First-principles data

[HSE03] W₂IrCo (space group #123), neutral iridium on the cobalt site (Ir_Co), 32-atom supercell: density of electronic states g(E) within roughly 0.4 eV on either side of the Fermi level = 0.399 states/eV per atom
[r2SCAN+rVV10] Ni2B (space group I4/mcm), Ta substituting for Ni, 1 in 16: density of electronic states g(E) within roughly 0.4 eV on either side of the Fermi level = 0.497 states/eV per atom
[vdW-DF2] molybdenum mononitride (MoN) (space group #194), silver dopant on a molybdenum site (Ag_Mo) (site 2 of 2), 1 of 16 replaced: density of electronic states g(E) within roughly 0.4 eV on either side of the Fermi level = 0.426 states/eV per atom
[optB88-vdW] beta1-Cu₃Al: density of electronic states g(E) within roughly 0.4 eV on either side of the Fermi level = 0.267 states/eV per atom
[r2SCAN] ordered TaW₄.₅Mo₀.₅ (space group #139), neutral vacant tungsten site (Va_W) (site 1 of 4), 24-atom supercell: density of electronic states g(E) within roughly 0.4 eV on either side of the Fermi level = 0.504 states/eV per atom
[mBEEF] WAl₅ (space group #182), ruthenium dopant on an aluminum site (Ru_Al) (site 1 of 3), 1 of 40 replaced: density of electronic states g(E) within roughly 0.4 eV on either side of the Fermi level = 0.286 states/eV per atom
[PBEsol] Y3PdAg2 (space group P4/mmm): density of electronic states g(E) within roughly 0.4 eV on either side of the Fermi level = 0.752 states/eV per atom
[PBEsol] CaCu5-type YFe5 (space group P6/mmm): density of electronic states g(E) within roughly 0.4 eV on either side of the Fermi level = 0.987 states/eV per atom, spin polarisation near the Fermi level = 0.87 %, highest spin magnetic moment among all atomic sites = 2.006 μB
[N12] Hf₂Pt₉Ga (space group #123), neutral vacant platinum site (Va_Pt) (site 1 of 4), 24-atom supercell: density of electronic states g(E) within roughly 0.4 eV on either side of the Fermi level = 0.415 states/eV per atom
[SCAN+rVV10] TiPdTe₄ (space group #164): density of electronic states g(E) within roughly 0.4 eV on either side of the Fermi level = 0.582 states/eV per atom
[r2SCAN] Co₇Ag₅Cu₂ (space group #156), cadmium dopant on a copper site (Cd_Cu) (site 2 of 2), Cd doping level: 16.7%: density of electronic states g(E) within roughly 0.4 eV on either side of the Fermi level = 0.603 states/eV per atom, spin polarisation near the Fermi level = -55.44 %, net μ_spin per cell = 39.53 μB, highest spin magnetic moment among all atomic sites = 2.043 μB
[mBEEF] Ti₄CrCN₄ (space group #166), neutral titanium on the chromium site (Ti_Cr), 40-atom supercell: density of electronic states g(E) within roughly 0.4 eV on either side of the Fermi level = 0.375 states/eV per atom, spin polarisation near the Fermi level = -5.42 %, net μ_spin per cell = 5.566 μB, highest spin magnetic moment among all atomic sites = 2.565 μB
[PBEsol] NiAlS₂ (space group #122), platinum dopant on a nickel site (Pt_Ni), Pt doping level: 10%: density of electronic states g(E) within roughly 0.4 eV on either side of the Fermi level = 0.621 states/eV per atom, spin polarisation near the Fermi level = -40.38 %, net μ_spin per cell = 9.412 μB, highest spin magnetic moment among all atomic sites = 0.755 μB
[WC] SrZn2Al6 (space group P4/mmm), K substituting for Sr, 1 in 4: density of electronic states g(E) within roughly 0.4 eV on either side of the Fermi level = 0.411 states/eV per atom
[r2SCAN] Ca2RhPd (space group Fm-3m): density of electronic states g(E) within roughly 0.4 eV on either side of the Fermi level = 0.393 states/eV per atom
[TPSS] MnAl6 (space group Cmcm), Pt substituting for Mn, 1 in 6: density of electronic states g(E) within roughly 0.4 eV on either side of the Fermi level = 0.312 states/eV per atom
[PBEsol] CdPbAsSb (space group #8): density of electronic states g(E) within roughly 0.4 eV on either side of the Fermi level = 0.186 states/eV per atom, G_VRH = 12.93 GPa, E_VRH = 35.16 GPa, polycrystalline Poisson's ratio ν (Hill average) = 0.359, polycrystalline P-wave velocity = 2.971 km/s, shear sound speed (polycrystalline) = 1.393 km/s
[r2SCAN+D3(BJ)] Cs2VCl4Br2 (space group I4/mmm), Ba substituting for Cs, 1 in 8: density of electronic states g(E) within roughly 0.4 eV on either side of the Fermi level = 0.253 states/eV per atom, spin polarisation near the Fermi level = 99.94 %, net μ_spin per cell = 5 μB, highest spin magnetic moment among all atomic sites = 1.240 μB
[r2SCAN] Sc2HfIn3 (space group P4/mmm): density of electronic states g(E) within roughly 0.4 eV on either side of the Fermi level = 0.763 states/eV per atom
[r2SCAN+SOC] Sr₂PtNi₃Sb₄ (space group #115), neutral vacant antimony site (Va_Sb) (site 1 of 3), 30-atom supercell: density of electronic states g(E) within roughly 0.4 eV on either side of the Fermi level = 0.568 states/eV per atom
[rVV10] Ti₃TaS₂Te₅Se (space group #6): density of electronic states g(E) within roughly 0.4 eV on either side of the Fermi level = 0.561 states/eV per atom
[HISS] TaVGe (space group #62): density of electronic states g(E) within roughly 0.4 eV on either side of the Fermi level = 0.260 states/eV per atom
[HISS] MgHf₄InC₂ (space group #187), mercury dopant on an indium site (Hg_In), 1 of 4 replaced: density of electronic states g(E) within roughly 0.4 eV on either side of the Fermi level = 0.353 states/eV per atom
[r2SCAN] Nb10Sn7 (space group P-31m), Ga substituting for Sn (6-fold site), 1 in 14: density of electronic states g(E) within roughly 0.4 eV on either side of the Fermi level = 0.573 states/eV per atom